compound, case, method, remark, result
non-crystalline InGaZnO₄ formed by cooling at 270 kelvin per picosecond, "O atom (bonded to 1 In and 3 Zn; 2.96 Å from the defect) at an O vacancy (charge 0; the missing O was bonded to 1 In, 1 Ga and 2 Zn; nearest metals Zn at 1.8 Å, Ga at 1.9 Å, In at 2.0 Å, Zn at 2.5 Å and Zn at 3.7 Å)", r2SCAN meta-GGA, not checked against measurements; a learned potential made the glass; with the core hole its sign may differ, "O 1s XPS binding energy shift (initial-state approximation) referenced to the mean of all O sites in the defect-free film 0.29 eV; O 1s binding energy shift without final-state effects, relative to the same atom in the absence of the defect 0.21 eV"
gas-phase dissociative electron attachment e⁻ + GeCl2(OtBu) → GeCl2⁻ + OtBu, -, r2SCAN-D4//ωB97X-D3(BJ), not checked against measurements, "Eth (thermochemical, 0 K) 0.27 eV"